Compound, Symmetry, Case, Method, Remark, Electron work function [eV]
VAl3(103), #139, "outer planes as cut: Al/Al/V/Al at depths of 0.0/0.6/1.1/1.7 Å, axes: 3.8 × 3.8 × 8.3 Å", r2SCAN+rVV10//rev-vdW-DF2, not checked against measurements, 4.47